Computed values

Crystal; Method; Cohesive energy correction ΔE_coh from AFQMC [eV atom⁻¹]
chalcopyrite BeGeAs2; AFQMC on cohesion (against r²SCAN+rVV10); -0.14